Simulation summary

1. free-standing (211) slab of antipolar orthorhombic (Pbca) HfO2 with 5 cation layers, orientation given for a 10.0 × 5.2 × 5.0 Å bulk cell, each surface carrying 4 adsorbed H2O per 89 Å²: r2SCAN+rVV10 (remark: not checked against measurements; sensitive to the arrangement of H) magnitude of the vacuum-level step across the film 0.21 eV, Δ(E_vac − E_VBM) relative to the bare film (bulk VBM, mean of the two faces) -0.94 eV
2. a free-standing (100) film of 8 cation layers cut from tetragonal (P42/nmc) ZrO2, indexed on a 3.6 × 3.6 × 5.2 Å cell, with 1 NH3 taken up on each face per 37 Å² cell: LDA on r2SCAN+rVV10 geometries (remark: not checked against measurements; it may have no barrier to the lower form; sensitive to the arrangement of H; only metastable) magnitude of the vacuum-level step across the film 0.88 eV
3. a free-standing (001) film of 6 cation layers cut from antipolar orthorhombic (Pbca) Hf0.5Zr0.5O2, indexed on a 10.0 × 5.2 × 5.1 Å cell, Hf and Zr in alternate planes, with 5 H2O taken up on each face per 53 Å² cell: PBEsol on r2SCAN+rVV10 geometries (remark: not checked against measurements; some molecules are loosely bound and turn easily; sensitive to the arrangement of H) magnitude of the vacuum-level step across the film 0.01 eV